PET-OMAD-S (machine-learned potential) run on SrPtAl2Si [I4mm] finished: heat of formation = -0.78 eV/atom
RPA@r²SCAN run on Cu2Al3 [P-3m1] finished: heat of formation = -0.16 eV/atom
DFT (r2SCAN) run on Y6MoO12 [R-3] finished: heat of formation = -3.57 eV/atom
DFT (LDA) run on Co2P2SeS [P2_1] (remark: doubtful: it includes the strain energy of another functional's geometry) finished: heat of formation = -0.62 eV/atom
DFT (PBEsol) run on NbAsP [C2/m] finished: heat of formation = -0.68 eV/atom
vdW-DF3-opt2 run on titanium diboride (TiB2) [I4_1/amd] finished: heat of formation = -1.08 eV/atom; vs measured: TiB2 (P6/mmm): formation enthalpy -323.8 kJ/mol (298 K)
PET-MAD-S 1.6 (machine-learned potential) run on ordered InSb0.75P0.25 [Cm] finished: heat of formation = -0.22 eV/atom
optB88-vdW run on Ga2GeSe [I-42d] (remark: doubtful: it includes the strain energy of another functional's geometry) finished: heat of formation = -0.29 eV/atom
PET-MAD-S 1.6 (machine-learned potential) run on Cu2Ag2Al [I4/mmm] finished: heat of formation = -0.06 eV/atom
DFT (r2SCAN) run on BePb2SSe2 [P-3m1] finished: heat of formation = -0.46 eV/atom
DFT (LDA) run on HfZrAl [P6_3/mmc] finished: heat of formation = -0.32 eV/atom
MS1 run on Hg3PtSn8 [Pm-3m] finished: heat of formation = -0.07 eV/atom
PET-OMat-S (machine-learned potential) run on ordered W0.5Mo0.5Al5 [P312] finished: heat of formation = -0.19 eV/atom
AM05 run on Ag2ScAlO4 [P-3m1], 1/1 superlattice (remark: doubtful: it includes the strain energy of another functional's geometry) finished: heat of formation = -2.08 eV/atom
DFT (PBEsol) run on SnP2 [Pa-3] finished: heat of formation = -0.04 eV/atom
hybrid DFT (HSE06) run on Mn3ZnO4 [P-43m] (remark: not the ground state) finished: heat of formation = -1.75 eV/atom
DFT (LDA) run on MgGeP2O8 [C2/m] finished: heat of formation = -2.45 eV/atom
DFT (LDA) run on GaAl5N6 [P31m] finished: heat of formation = -1.57 eV/atom
MS-B86bl run on Ca2Pd3In [R-3m] finished: heat of formation = -0.70 eV/atom
DFT (LDA) run on La3CoSn [Pm-3m] finished: heat of formation = -0.36 eV/atom
vdW-DF run on Sr2Co6AlGa3 [P-6m2] (remark: doubtful: it includes the strain energy of another functional's geometry) finished: heat of formation = -0.14 eV/atom
DFT (PBEsol) run on Hg5Se4Te [R3m] finished: heat of formation = -0.19 eV/atom
MACE-MPA-0 (machine-learned potential) run on In2SbGaAlAs5 [Cm] finished: heat of formation = -0.17 eV/atom
SevenNet-l3i5 (machine-learned potential) run on Ta3Nb2Au [P4/mmm] (remark: doubtful: it relaxed to a cell whose proportions differ from the given one's by over 8%) finished: heat of formation = -0.08 eV/atom
optB86b-vdW run on MgVRh2 [P4/mmm] (remark: doubtful: it includes the strain energy of another functional's geometry) finished: heat of formation = -0.44 eV/atom
DFT (LDA) run on Rb2MoF4Br2 [I4/mmm] finished: heat of formation = -2.50 eV/atom
PET-OMat-S (machine-learned potential) run on HfCuSi2 [P4/nmm] finished: heat of formation = -0.45 eV/atom
RPA@r²SCAN run on VCu2 [P6/mmm] finished: heat of formation = 0.07 eV/atom
DFT (r2SCAN) run on Y2CuGa [Fm-3m] finished: heat of formation = -0.48 eV/atom
optB86b-vdW run on TiAg4Al [Cmmm] (remark: doubtful: it includes the strain energy of another functional's geometry) finished: heat of formation = -0.05 eV/atom
hybrid DFT (HSE06) run on Ti3Ta3C2N4 [P3m1] finished: heat of formation = -1.26 eV/atom
DFT (LDA) run on BaSrB2S5 [P1] (remark: doubtful: it includes the strain energy of another functional's geometry) finished: heat of formation = -1.24 eV/atom